DFT results

Q: What does PBEsol+DMFT give for the Co-Pt-Ni compound CoPt₂Ni [P2/m]?
A: The largest long-lived d-shell local moment in the paramagnetic state is 1.638 Bohr magnetons, the instantaneous d-shell moment (maximum over sites) is 1.901 Bohr magnetons and the quasiparticle mass enhancement 1/Z is 3.599.

Q: What does PBEsol+DMFT give for the W-Ru compound WRu₅ [P6̄2m]?
A: The largest long-lived d-shell local moment in the paramagnetic state is 0.090 Bohr magnetons, the instantaneous d-shell moment (maximum over sites) is 1.567 Bohr magnetons and the quasiparticle mass enhancement 1/Z is 1.154.